Calculated properties

TiGeSi4N8 (Pm, no. 6) by GFN1-xTB (tight binding) => hole mass (harmonic mean over directions) 2.141 m_e
GeSi2C3 (P3m1, no. 156) by SevenNet-l3i5 (machine-learned potential) => volume 11.5 Å³/atom